Relaxed structures from a DFT study of Al on Zr's site next to Ta on Hf's site in HfZrO4 (Pc); polar orthorhombic phase, Hf and Zr in alternate (001) planes

They can include metastable forms, forms that only their symmetry keeps from distorting, and reference structures, such as a clean host or a free molecule. Many lattices were held, and may come from another functional. Learned potentials proposed many of the starting structures, and made any amorphous part.

A supercell with the defect (1 Al, 23 Hf, 96 O, 1 Ta and 23 Zr atoms, charge -1, net moment 1 μB), relaxed in HSE06:
144
Lattice="-5.2731 -10.1022 5.0861 -5.25 5.0511 -10.1482 5.2808 -5.0511 -10.1641" pbc="T T T"
Al -0.234 -1.439 -17.43
O -1.359 0.055 -16.568
O -1.401 -4.881 -16.473
O -0.7 -2.25 -15.872
Hf -2.45 -6.243 -15.219
Hf 0.203 -3.924 -15.192
Hf -2.45 -1.172 -15.223
O -3.806 -5.215 -13.961
O -1.187 0.18 -14.003
O -1.177 -4.892 -13.945
O -3.809 -0.179 -13.944
O -4.556 -7.884 -13.474
O -1.911 -7.251 -13.434
O -4.55 -2.863 -13.414
O 0.706 -2.892 -13.395
O -1.93 -2.177 -13.41
Zr -2.782 -8.95 -12.719
Zr -5.415 -6.247 -12.686
Zr -0.133 -6.249 -12.665
Zr -2.779 -3.865 -12.672
Zr 2.496 -3.866 -12.686
Zr -0.157 -1.195 -12.702
Zr -2.784 1.197 -12.672
O -4.113 -10.421 -11.55
O 3.882 -4.881 -11.465
O -1.418 -9.929 -11.42
O -4.039 -5.247 -11.397
O 1.235 -5.225 -11.404
O -1.415 -4.886 -11.399
O -4.049 -0.153 -11.373
O -1.408 0.175 -11.431
O -3.361 -7.961 -10.898
O -5.985 -7.293 -10.888
O -0.719 -7.259 -10.866
O 1.916 -2.855 -10.873
O -3.351 -2.846 -10.869
O -5.98 -2.197 -10.857
O -0.724 -2.196 -10.875
O -3.334 2.199 -10.837
Hf -2.445 -11.295 -10.175
Hf -5.081 -9.006 -10.234
Hf -2.458 -6.259 -10.152
Hf 0.209 -8.92 -10.132
Hf 2.901 -6.183 -10.099
Hf -5.079 -3.877 -10.14
Hf 0.187 -3.876 -10.15
Hf -2.453 -1.153 -10.14
Hf -5.069 1.249 -10.067
O -3.829 -10.295 -8.951
O 3.975 -4.663 -9.005
O -1.176 -9.938 -8.891
O -3.815 -5.233 -8.885
O 1.418 -5.25 -8.879
O -6.442 -4.889 -8.888
O -1.203 -4.876 -8.889
O -3.819 -0.117 -8.857
O -6.448 0.205 -8.855
O -1.182 0.183 -8.915
O -4.549 -7.938 -8.39
O -1.911 -7.248 -8.362
O 0.71 -2.876 -8.358
O -1.929 -2.172 -8.353
O -1.926 -12.279 -8.347
O 0.741 -7.908 -8.336
O -7.194 -7.224 -8.331
O 3.447 -7.136 -8.253
O -4.549 -2.86 -8.348
O -7.177 -2.182 -8.346
O -4.579 2.303 -8.225
Zr -0.144 -11.308 -7.588
Zr -2.788 -8.936 -7.636
Zr 2.507 -8.877 -7.604
Zr -5.398 -6.261 -7.618
Zr -0.148 -6.222 -7.61
Zr -8.068 -3.867 -7.597
Zr -2.779 -3.866 -7.609
Zr 2.518 -3.886 -7.638
Zr -5.42 -1.184 -7.587
Zr -0.148 -1.179 -7.636
Zr -2.808 1.254 -7.583
O -4.047 -10.284 -6.369
O -9.284 -5.259 -6.363
O -1.404 0.182 -6.361
O 1.223 -10.269 -6.336
O -1.411 -9.932 -6.335
O -4.032 -5.236 -6.33
O 1.229 -5.232 -6.325
O -6.658 -4.855 -6.334
O -1.403 -4.867 -6.329
O -4.043 -0.2 -6.313
O -0.725 -12.33 -5.772
O -3.339 -7.905 -5.822
O 1.919 -7.904 -5.79
O -5.968 -7.257 -5.817
O -0.71 -7.246 -5.8
O -3.341 -2.853 -5.799
O 1.938 -2.881 -5.781
O -8.635 -2.84 -5.833
O -5.982 -2.201 -5.784
O -0.706 -2.193 -5.81
O -3.329 2.143 -5.725
Hf -2.435 -11.297 -5.066
Hf -5.075 -8.931 -5.086
Hf 0.183 -8.922 -5.07
Hf -7.694 -6.207 -5.08
Hf -2.441 -6.23 -5.064
Hf -5.064 -3.875 -5.065
Hf 0.192 -3.866 -5.07
Hf -2.439 -1.168 -5.087
Ta 0.196 -14.027 -5.04
O -8.984 -5.056 -3.966
O -3.832 -10.271 -3.838
O -1.191 -9.909 -3.813
O -3.792 -5.215 -3.797
O -6.4 -4.888 -3.807
O -1.175 -4.872 -3.8
O -3.816 -0.197 -3.792
O -1.191 0.186 -3.841
O -4.55 -7.914 -3.297
O -7.187 -7.207 -3.27
O -1.92 -7.231 -3.273
O -4.551 -2.869 -3.251
O 0.709 -2.864 -3.272
O -1.919 -2.181 -3.292
O -1.974 -12.212 -3.221
Zr -0.155 -1.164 -2.55
Zr -2.78 -8.923 -2.545
Zr -5.398 -6.234 -2.527
Zr -0.151 -6.223 -2.506
Zr -2.769 -3.843 -2.5
O -4.04 -10.289 -1.277
O -1.414 -9.918 -1.249
O -4.056 -5.216 -1.237
O -1.423 -4.868 -1.232
O -3.361 -7.889 -0.751
O -5.999 -7.261 -0.742
O -3.339 -2.833 -0.672
O -0.726 -2.197 -0.736
Hf -2.448 -11.292 0
Hf -5.084 -8.929 -0.018
Hf -2.46 -6.225 0.021
O -3.837 -10.274 1.24
O -3.813 -5.208 1.284
O -4.56 -7.896 1.749
